Calculated properties

When SrCa3Zn2N4 (Amm2, no. 38) is calculated with r2SCAN, the first-shell Sr bond distance (max.) is 2.596 Å.
When BaSrZr2O6 (Amm2, no. 38) (+1.5% [010] uniaxial strain) is calculated with PBEsol, the first-shell Sr bond distance (max.) is 3.162 Å and the average lateral strain is -0.404 %.
We ran r2SCAN on Sr2HfRuO6 (C2/m, no. 12) (ε_biax = +1.5% in the (001) plane) and found that its first-shell Sr bond distance (max.) is 3.091 Å and its strain component in the direction normal to (001) is -1.530 %.
We ran PBEsol on SrCaTiSnO6 (Pmmm) (at 10 GPa) and found that its first-shell Sr bond distance (max.) is 2.766 Å and its volumetric change is -5.000 %.
When Sr3Ca3Au2Hg2 (Amm2, no. 38) (ε_biax = +1% in the (001) plane) is calculated with PBEsol, the first-shell Sr bond distance (max.) is 3.903 Å and the strain component in the direction normal to (001) is -0.950 %.
When Sr10Ge3Si3 (F222) (-1.5% biaxial strain in the (100) plane) is calculated with PBEsol, the first-shell Sr bond distance (max.) is 3.396 Å and the strain component in the direction normal to (100) is 0.695 %.
When Ba3SrMo4O16 (P1, no. 1) (ε_biax = +0.75% in the (010) plane) is calculated with r2SCAN, the first-shell Sr bond distance (max.) is 2.677 Å and the strain component in the direction normal to (010) is -0.704 %.
We ran PBE on Sr2PbTiO6 (P4mm, no. 99) (remark: doubtful: the result may have an error that comes from the set-up or the analysis) and found that its first-shell Sr bond distance (max.) is 2.852 Å.
When BaSrTi2O6 (Amm2) is calculated with PBEsol, the first-shell Sr bond distance (max.) is 2.911 Å.
We ran PBEsol on BaSrZrHfO6 (Pmmm, no. 47) (at 2.5 GPa) and found that its first-shell Sr bond distance (max.) is 2.918 Å and its volumetric change is -1.421 %.